DFT results

When Pd3Ag7 in C2/m is calculated with r²SCAN, the mean Bader basin volume (Pd) is 17.1 Å³ and the mean Bader basin volume (Ag) is 16.2 Å³.

We ran r²SCAN on Fr2MgH4 in I4/mmm and found that its distance to the next valence band is 0.26 eV.

When FeSbTe in Pmn21 is calculated with r²SCAN, the volume is 21.4 Å³ per atom.

When La5RuPb3 in P63/mcm is calculated with r²SCAN, the mean interband ε2 from 800 to 2500 nm is 31.

We ran r²SCAN+rVV10 shifted to the HSE06 gap on TlCu2PdCl8 in P-1 and found that its theoretical onset above band gap is 0.02 eV, its onset of direct absorption at 10 per μm is 0.98 eV, its direct absorption at 589 nm is 23 per μm and its efficiency of an ideal solar cell 0.5 μm thick by direct absorption is 28.4 %.

When RbPb2LaBr8 in P2/m is calculated with r²SCAN shifted to the HSE06 gap+SOC, the onset of direct absorption at 1 per μm is 3.55 eV, the theoretical onset above band gap is 0.30 eV, the onset of direct absorption at 10 per μm is 3.78 eV, the direct absorption at 589 nm is 0.00 per μm and the efficiency of an ideal solar cell 0.5 μm thick by direct absorption is 1.1 %.

We ran r²SCAN+rVV10 on C10H8O6Zn in C2/c and found that its electrons per atom (filled shells, Zn 3d) is 9.9, its band centre from the valence band top (filled shells, Zn 3d) is -4.72 eV, its electrons per atom (filled shells, H 1s) is 0.6, its band centre from the valence band top (filled shells, H 1s) is -5.41 eV, its electrons per atom (filled shells, C 2p) is 2.5 and its band centre from the valence band top (filled shells, C 2p) is -5.40 eV.

We ran r²SCAN on V6CoPt in Pm-3 and found that its plasma frequency is 3.21 eV, its rms Fermi velocity is 2.50 ×10⁵ m/s, its resistivity times mean free path is 13.9 ×10⁻¹⁶ Ω m² and its spin polarisation of current is -32 %.